First-principles data

Ba5OS4 [I4] by r2SCAN => single-particle level of the hole polaron measured from the VBM 1.29 eV, self-trapping energy of the hole polaron 0.38 eV
antiperovskite Nd3AlC by r2SCAN => ΔE_f -0.30 eV per atom
Pt2BiSb [P-6m2], (10-11) surface by r2SCAN+rVV10 => surface energy γ 1.00 J/m^2
Ta4Fe2N [Fd-3m], (110) surface by r2SCAN => surface energy γ 2.95 J/m^2
Cu2ZnGeS4 [Pc] by DD-r2SCANH with spin-orbit coupling => excess of the smallest direct bandgap over the fundamental bandgap at the DD-r2SCANH level 0.00 eV
Ba4(CN2)N2 [Pnma], H interstitial by r2SCAN => partial atomic volume of a single added H atom 24.1 Å3, net cell magnetic moment change ΔM for one added H atom 0.00 μ_B
Ca3TaN3 [Cmcm] by r2SCAN => D_calc 4.77 g/cm3, energy above the lowest-energy combination of other phases 17 meV/atom, cohesive energy E_c 5.33 eV per atom
Ag8SnAs7Se16 [P-1] by r2SCANh => volume per atom 22.7 Å³ per atom
sodium aluminum carbonate hydroxide [Imma] by r2SCAN => D_calc 2.45 g/cm3, energy above the lowest-energy combination of other phases -11 meV/atom, cohesive energy E_c 5.09 eV per atom [lab value: density 2.44 g/cm³ (dawsonite, specific gravity)]
K2AgVSe4 [Fddd], (012) surface by r2SCAN+rVV10 => surface energy γ 0.29 J/m^2
AgAl3As2Te2 [Cmm2] by r2SCAN+rVV10 => shear elastic modulus 27 GPa, Young's modulus 71 GPa
orthorhombic barium cerate [Pnma] by r2SCAN => ΔE_f -3.43 eV per atom [lab value: formation enthalpy -1688.6 kJ/mol (perovskite, powder, 298 K, solution calorimetry)]
Rb2PaF7 [C2/c] by HSE06 => calculated bandgap 6.39 eV
ceria (cerium dioxide), substitutional F on the O site by the study of a defect in HSE06 (with r2SCAN's lattice and size correction) => E_C − E_D (HSE06) 0.54 eV, HSE06 ionization energy of the deepest defect level, measured from the nearer band edge 0.54 eV
SrPt2As2 [P21/c], (001) surface by r2SCAN => vacuum work function 3.90 eV
Zr3Fe4Si4 [Immm] by r2SCAN+rVV10 => ΔE_f -0.64 eV per atom
α-Fe6Ga5, (20-1) surface by r2SCAN => vacuum work function 4.21 eV
CaTi5O11 [P21/c] by r2SCAN => B_0 122 GPa
MgBeTe2 [I-42d] by HSE06 => calculated smallest valence-to-conduction band separation at the same k-point 2.86 eV
orthorhombic potassium magnesium chloride by r2SCAN+rVV10 => D_calc 2.39 g/cm3, energy above the lowest-energy combination of other phases 10 meV/atom, cohesive energy E_c 3.62 eV per atom [lab value: density 2.34 g/cm³ (orthorhombic perovskite, single crystal, direct density measurement)]
Ca15Bi32SnO64 [Cm], treated as non-magnetic by r2SCAN+rVV10 => ΔE_f -1.85 eV per atom
HfZrC2 [P4/mmm] by r2SCAN => D_calc 9.54 g/cm3, energy above the lowest-energy combination of other phases 5 meV/atom, cohesive energy E_c 7.88 eV per atom, DOS(E_F) 0.12 per eV per atom
Pd6B [C2/c], (13-3) surface by PBEsol => surface energy γ 1.81 J/m^2
RbYZnS3 [Cmcm] by r2SCAN+rVV10, without spin-orbit coupling, at 300 K => electron DOS mass 0.86 m0, hole density-of-states effective mass 1.53 m0
K3Ta(O2)4 [I-42m] by r2SCAN => D_calc 3.93 g/cm3, energy above the lowest-energy combination of other phases 123 meV/atom, cohesive energy E_c 4.34 eV per atom
CaYAl4 [F-43m] by r2SCAN => D_calc 3.18 g/cm3, energy above the lowest-energy combination of other phases 17 meV/atom, cohesive energy E_c 3.88 eV per atom, DOS(E_F) 0.51 per eV per atom
Ti3Tc [Immm], (112) surface by r2SCAN => vacuum work function 4.40 eV
TbSeBr [Pmmn] by HSE06 (remark: 4f levels left out) => calculated smallest valence-to-conduction band separation at the same k-point 3.16 eV, calculated band gap in the presence of spin-orbit coupling 3.01 eV
LaAu2 [P6/mmm] by r2SCAN => ΔE_f -0.89 eV per atom
MgAl2GeN4 [I-42m], (103) surface by r2SCAN+rVV10 => surface energy γ 2.79 J/m^2
GdBiS3 [R3c], (11-20) surface by r2SCAN+rVV10 (remark: a learned potential puts a cut that couldn't be used 0.19 J/m² lower) => semilocal EA 3.65 eV, VBM depth below vacuum (semi-local functional) 5.68 eV
ordered InAs0.9375P0.0625 [I-43m] by r2SCAN+rVV10 => ΔE_f -0.36 eV per atom